DFT results

Task: estimate the HSE result for a vacancy of B in h-BN (space group P63/mmc) (at the measured lattice, charge -1, spin 1, about D3h symmetry, nucleus: B with 3 N at 1.44 to 1.45 Å, 2.81 Å from the atom with the most spin, mean of 3 alike).
Answer: e²qQ/h for ¹¹B 3.66 MHz, η 0.07, ∫(ρ↑ − ρ↓) dV over the atom's Voronoi cell -0.003 electrons and integrated p spin density inside the atomic PAW sphere -0.002 electrons

Task: estimate the HSE result for B on Si's site next to B on Si's site in 4H-SiC (space group P63mc) (4H polytype, charge -1, spin 1/2, on the hexagonal site of Si and the hexagonal site of Si, about C1 symmetry, nucleus: B with 3 C at 1.65 to 1.66 Å, part of the defect, 2.5 Å from the atom with the most spin).
Answer: e²qQ/h for ¹¹B 3.84 MHz, η 0.03, ∫(ρ↑ − ρ↓) dV over the atom's Voronoi cell 0.047 electrons and integrated p spin density inside the atomic PAW sphere 0.012 electrons

Task: estimate the r2SCAN on HSE06 geometries result for a C(Si)-B(Si) pair in β-silicon nitride (charge +1, spin 1, about Cs symmetry, nucleus: B with 4 N at 1.55 to 1.61 Å, part of the defect, 1.61 Å from the atom with the most spin).
Answer: e²qQ/h for ¹¹B 0.92 MHz and ∫(ρ↑ − ρ↓) dV over the atom's Voronoi cell -0.025 electrons

Q: What does HSE give for a V(Ga)-B(Ga) pair in wurtzite gallium(III) nitride (charge -2, spin 1/2, about C1 symmetry, nucleus: B with 4 N at 1.60 to 1.66 Å, part of the defect, 1.6 Å from the atom with the most spin)?
A: The e²qQ/h for ¹¹B is -0.27 MHz, the η is 0.85, the ∫(ρ↑ − ρ↓) dV over the atom's Voronoi cell is -0.012 electrons, the atomic s spin population ρs (PAW sphere) is -0.005 electrons and the integrated p spin density inside the atomic PAW sphere is -0.016 electrons.